With HISS, we obtain for a (010) surface slab of Bi₅Sb₇ (about 13 Å thick ({11-20} on the underlying hexagonal axes), with P for the outermost Sb) a calculated minimum direct energy gap of 0.683 eV.
With DFT-r2SCAN, we obtain for a (110)-oriented surface of LiInF₃ in No. 2 (8.8 Å film) an E_vac − EF of 5.3 eV.
With r2SCAN+SOC, we obtain for a (100)-oriented surface of Rh₂O₃ in No. 60 (7.2 Å film) a calculated energy gap of 0.7 eV. When bulk Rh2O3 (I, R-3c) is measured, the band gap is 1.4 eV.
With MS-B86bl, we obtain for a neutral S interstitial in Al2SSe2 in Imm2 (45-atom cell) a calculated largest spacing between adjacent energy levels near the Fermi level of 2.669 eV and a calculated energy gap between occupied and unoccupied states of 2.669 eV.